According to r2SCAN meta-GGA, a neutral O interstitial in cubic SrTiO3 (Pm-3m) (40-atom cell, from the pure elements) (remark: doubtful: it includes the strain energy of another functional's geometry) has a formation energy of 4.4 eV.

According to WC, a neutral vacant N site (site 1 of 2) in beta-Ge3N4 (28-atom host supercell, N-rich regime) (remark: doubtful: it includes the strain energy of another functional's geometry) has a formation energy of 2.6 eV.

According to DFT (PBE), a neutral vacant Hf site (site 1 of 2) in VHf2AlO8 (I-4) (24 atoms per supercell, pure elements as reference) has a formation energy of 15.6 eV.

According to PET-OMat-S (machine-learned potential), a neutral Si interstitial in MgAg2SiS4 (I-4) (32-atom cell, from the pure elements) has a formation energy of 2.5 eV.